First-principles data

| crystal | symmetry | system | method | remark | result |
|---|---|---|---|---|---|
| single Mo adatom on free-standing monolayer h-BN with one B monovacancy under 4% biaxial tensile strain | - | - | RPBE on r²SCAN+rVV10 geometries | the same calculation in r2SCAN+rVV10 missed its lab check | E_b at the lowest-energy site, relative to the free atom (positive = bound) 8.89 eV; transition-state energy relative to the isolated atom, for passage through the sheet -7.67 eV; energy relative to an adatom on the pristine sheet at its deepest site -9.01 eV; relative energy of the pass-through transition state (zero: adatom on pristine sheet) -7.79 eV |
| amorphous form of InGaZnO4 | - | O atom (bonded to 2 In and 1 Ga; 2.81 Å from the defect) at an O vacancy holding one H (charge +1; as H on metal; the missing O was bonded to 3 In and 1 Ga; nearest metals In at 1.9 Å, In at 2.1 Å, Ga at 2.4 Å, In at 2.4 Å and Ga at 3.3 Å) | r²SCAN | not checked against measurements; a learned potential made the glass; includes a lasting rearrangement of the glass; without the cell's charged background, about 0.2 eV higher per unit of positive charge; with the core hole its sign may differ | ΔE_B(O 1s, initial state) with respect to the pristine-film O average -0.22 eV; initial-state O 1s core-level binding energy shift relative to the same atom in the defect-free structure -0.07 eV |
| monoclinic HfO2 | P21/c | Al on Hf's site next to N on O's site, charge +3, spin 1/2, on the O site with 3 Hf at a mean 2.08 Å, about C1 symmetry, nucleus: Hf with 7 O at 2.02 to 2.38 Å, 3.36 Å from the atom with the most spin | HSE06 | the isotropic part lacks core polarization | A_iso(¹⁷⁷Hf) 6.62 MHz; ¹⁷⁷Hf dipolar HFC A_dip (A∥ = A_iso + 2A_dip) 0.84 MHz |
| gas-phase dissociative ionization e⁻ + SiCl3(Me-amd) → SiCl3⁺ + Me-amd + 2 e⁻ | - | Me-amd: N,N'-dimethylacetamidinato | PBE0-D3(BJ)//ωB97X-D3(BJ) | not checked against measurements | E_th (thermochemical, 0 K) 12.15 eV |
| gas-phase dissociative electron attachment e⁻ + borazine → H5B3N3⁻ (SMILES [B]1NBNBN1) + H | - | - | CCSD(T)//ωB97X-D3(BJ) | not checked against measurements | E_th (thermochemical, 0 K) 4.28 eV |
| NO on a (2×1)-O overlayer at threefold hollows on Mo(110), θ_O = 1/2 ML | - | not dissociated, surface concentration 0.89E14 cm-2 | r²SCAN+rVV10 | a bond of the surface opens | E_def,surf 0.78 eV; ΔE_def of the adsorbate 1.47 eV; interaction energy between the deformed adsorbate and the deformed surface -5.31 eV; nonlocal dispersion component of E_ads -0.22 eV; ΔZPE_ads 0.06 eV; maximum harmonic frequency of the adsorbate 1019 cm^-1 |
| GaEt3 adsorbed on Si0.5Ge0.5(100)-(2×1), with one Cl on each dimer atom | - | coverage 0.82 per nm², intact | r²SCAN+rVV10 | not checked against measurements; one random arrangement of the alloy; at best metastable, as a reacted form is lower in r2SCAN+rVV10 | E_ad (negative values indicate attraction to the surface) -0.57 eV |
| Be–Sr pair (neutral atoms, isolated) | - | for the lowest-energy unrestricted determinant found | scalar-relativistic r²SCAN | - | excess of α over β electrons at an interatomic distance of 2 Å 2; excess of α over β electrons at an interatomic distance of 2.2 Å 2; excess of α over β electrons at an interatomic distance of 2.4 Å 2; excess of α over β electrons at an interatomic distance of 2.6 Å 2 |
| Si2H6(a) + Cl(a) → SiH3SiH2(a) + HCl(a) on CoSi2(111) (Si-terminated) | - | - | harmonic transition-state theory on optB88-vdW//rev-vdW-DF2 | the same calculation in rev-vdW-DF2 missed its lab check on barriers; an adsorbed state has a lower form, perhaps behind a barrier; a lower minimum lies just before the saddle; DFT didn't follow the whole path | log10 k_fwd (s⁻¹ per site, unit coverages) at 200 °C 2.3; log10 k_fwd (s⁻¹ per site, unit coverages) at 300 °C 4.0; log10 k_fwd (s⁻¹ per site, unit coverages) at 400 °C 5.1 |
| Ta(NtBu)(NEt2)3 adsorbed on bare Ge(100), with buckled dimers (p(2×2)) | - | not dissociated, surface concentration 0.39E14 cm-2 | r²SCAN+rVV10 | - | total Bader charge summed over the adsorbate atoms, net of nuclear charge 0.16 e; adsorption-induced vacuum level shift -1.16 eV |
| Ag (silver) | - | In at a substitutional site (InAg) | RPBE | the same calculation in PBEsol missed its lab check | relaxation volume 4.3 Å³; formation energy sensitivity to equibiaxial tensile strain in the (111) plane, ∂E_form/∂ε -23 meV/%; dE_f/dε (uniaxial stress ∥ [100], tensile ε > 0) -3 meV/% |
| amorphous oxide with a metal composition of In:Ga:Zn = 4:1:1 | - | O atom (of a hydroxyl; neighbours In at 2.16 Å (which has 5 O), In at 2.18 Å (5 O); H at 0.982 Å; 0.98 Å from the defect) at an O vacancy holding two H (charge +2; as one H on metal and a hydroxyl; the missing O was bonded to 3 In and 1 Ga; nearest metals In at 2.2 Å, In at 2.2 Å, In at 2.3 Å, Ga at 2.4 Å and In at 3.1 Å) | LAK ΔSCF on r²SCAN geometries | a learned potential made the glass; without the cell's charged background, about 0.2 eV higher per unit of positive charge | O 1s binding energy relative to the average for oxygen in the defect-free film 1.40 eV |
| Si (silicon) | - | defect pair of Au at a substitutional site and C at a substitutional site (AuSi–CSi), charge 0, spin 1/2, about Cs symmetry, nucleus: Si with 4 Si at 2.35 to 2.38 Å, 7.63 Å from the atom with the most spin, mean of 2 alike | r²SCAN on HSE06 geometries | the isotropic part lacks core polarization | isotropic hyperfine interaction with the ²⁹Si nucleus -13.7 MHz; silicon-29 dipolar hyperfine coupling constant (A∥ − A_iso)/2 -2.08 MHz |
| hydroxylated wurtzite ZnO(0001), OH_br density = 5.6 nm⁻² (br = bridging) | - | reaction O-ZnEt* + O3 → O-Zn(CH2CH2-OOOH)* (oxidant's insertion; following O-H* + ZnEt2 → O-ZnEt* + C2H6; the grafted Zn is bonded to one O and one OH of the surface), surface supercell of 1.08 nm² | transition-state theory on HSE06-D3(BJ)//r²SCAN+rVV10 | not checked against measurements; a higher saddle may lie on the way; a spin crossing wasn't calculated; one determinant describes ozone poorly; the polar slab has an unscreened field | lg(r/s⁻¹) per free surface site, gas → TS, 1 Torr, 300 °C 4.6; lg(r/s⁻¹) per free surface site, gas → TS, 1 Torr, 400 °C 4.3 |
| gas-phase reaction Mn(mmp)2 → Mn(mmp) + mmp | - | mmp: 1-methoxy-2-methyl-2-propoxo | a collision-limit estimate on ωB97M(2)//PBE0-D3(BJ) | not checked against measurements | log10 of the upper-bound first-order rate constant (s⁻¹) in the high-pressure limit at 200 °C -25.7; log10 of the upper-bound first-order rate constant (s⁻¹) in the high-pressure limit at 300 °C -17.5; log10 of the upper-bound first-order rate constant (s⁻¹) in the high-pressure limit at 400 °C -11.8 |
| β-silicon nitride | - | defect pair of a Mg atom occupying a Si lattice site and an interstitial H atom (Mg_Si–H_i), charge 0, spin 1/2, about Cs symmetry, nucleus: Si with 4 N at 1.74 Å, 3.3 Å from the atom with the most spin, mean of 2 alike | DD-PBE0 on HSE06 geometries | - | Voronoi spin population of the atom -0.001 electrons |
| amorphous oxide with a metal composition of In:Ga:Zn = 5:1:6 | - | nearest metal to an H on metal at interstitial H (charge -1) | r²SCAN ΔSCF | not checked against measurements; a learned potential made the glass; without the cell's charged background, about 0.2 eV higher per unit of positive charge; some sites include a lasting rearrangement of the glass; most sites probably have a lower form | mean In 3d core-level binding-energy shift over 6 In sites (relative to the In mean in the defect-free film) -0.11 eV; lowest shift in In 3d core-electron binding energy (ΔCEBE) among 6 indium sites, measured from the indium mean in the defect-free film -0.53 eV; In 3d BE shift vs. the defect-free film's In mean (highest of 6 sites occupied by In) 0.16 eV; mean Zn 2p core-level binding-energy shift over 9 Zn sites (relative to the Zn mean in the defect-free film) 0.08 eV; lowest shift in Zn 2p core-electron binding energy (ΔCEBE) among 9 zinc sites, measured from the zinc mean in the defect-free film -0.16 eV; Zn 2p BE shift vs. the defect-free film's Zn mean (highest of 9 sites occupied by Zn) 0.21 eV |
| OH-terminated amorphous SiO2 (4.1 OH nm⁻²) | - | tris(acetylacetonato)ruthenium adsorbed on a full inhibitor layer of bis(dimethylamino)dimethylsilane (bound by SiMe2(NMe2)2 + H* → SiC4H12N* + C2H7N; 2.1 per nm²), supercell area of 1.45 nm² | transition-state theory on r²SCAN+rVV10 | not checked against measurements; crowded by its periodic images; one patch of a glass that a learned potential made; the slab has a lower form; with estimated vibrations | k_B T² d ln k_des/dT for molecular desorption at 250 °C 0.79 eV; lg(A/s⁻¹) for desorption of the undissociated molecule, T = 250 °C 19.3; decadic logarithm of the molecular desorption rate constant in s⁻¹ at 150 °C 9.9; decadic logarithm of the molecular desorption rate constant in s⁻¹ at 250 °C 11.7; decadic logarithm of the molecular desorption rate constant in s⁻¹ at 350 °C 12.9 |
| one Mg atom on free-standing graphene with a single C vacancy whose 3 rim atoms are replaced by N | - | - | RPBE on r²SCAN+rVV10 geometries | the same calculation in r2SCAN+rVV10 missed its lab check | E_b at the lowest-energy site, relative to the free atom (positive = bound) 2.88 eV; transition-state energy relative to the isolated atom, for passage through the sheet -0.73 eV; energy relative to an adatom on the pristine sheet at its deepest site -2.93 eV; relative energy of the pass-through transition state (zero: adatom on pristine sheet) -0.78 eV |
| gas-phase dissociation ZrMe → Zr + CH3 | - | - | r²SCAN-D4//ωB97X-D3(BJ) | not checked against measurements; a ground state's spin is unsure; an atom's spin-orbit lowering may be too small | dissociation energy at 0 K 2.65 eV |
| bare (001) surface of C54-TiSi2 | - | Si atom (in C3H9Si; bonded to 3 C, and to Si of the surface) of reacted SiHMe3 (split into C3H9Si (on Si and Ti) and H (on Si and Ti)), coverage 0.64 × 10¹⁴ cm⁻² | r²SCAN ΔSCF on r²SCAN+rVV10 geometries | not checked against measurements; the thin slab distorts; the surface is metastable, as it has a lower form; other products may be lower | core-level Si 2p3/2 binding-energy shift (relative to Si bonded to H and 3 C in gaseous SiHMe3, after adding the adsorbate-free surface's work function) -2.04 eV; initial-state part of the Si 2p3/2 shift (relative to Si bonded to H and 3 C in gaseous SiHMe3, after adding the adsorbate-free surface's work function) 0.72 eV; final-state (screening) part of the Si 2p3/2 shift (relative to Si bonded to H and 3 C in gaseous SiHMe3, after adding the adsorbate-free surface's work function) -2.76 eV |
| a-Ga-Zn-O (cation ratio Ga:Zn = 1:2) | - | Zn atom (bonded to 4 O; 2.35 Å from the defect) at interstitial H (charge -1; as a hydroxyl; nearest metals Ga at 2.3 Å, Zn at 2.4 Å, Ga at 2.7 Å, Ga at 2.8 Å and Zn at 2.9 Å) | r²SCAN | such values missed their lab check; a learned potential made the glass; metals trap two of the electrons, and in HSE06 such forms are almost never as stable as charge +1 | ⁶⁷Zn NQCC (C_Q) -17.0 MHz; η (EFG) 0.81 |
| free-standing (110) slab of polar orthorhombic (Pca21) Hf0.5Zr0.5O2 with 4 cation layers | - | polar axis along c, alternating Hf and Zr planes, clean surfaces | one-shot HSE06 on r²SCAN+rVV10 orbitals and geometries | not checked against measurements; the k-mesh can miss a band edge | electron affinity from the bulk CBM, averaged over both surfaces 1.10 eV |
| amorphous In-Ga-Zn oxide (In:Ga:Zn = 2:1:1) | - | O atom (bonded to 3 In; 3.98 Å from the defect) at an O vacancy holding one H (charge +1; as H on metal; the missing O was bonded to 1 In, 1 Ga and 1 Zn; nearest metals Ga at 1.7 Å, Zn at 2.1 Å, In at 2.1 Å, In at 3.6 Å and In at 3.8 Å) | r²SCAN | such values missed their lab check; a learned potential made the glass | ¹⁷O quadrupolar coupling constant C_Q 5.70 MHz; η (EFG) 0.09 |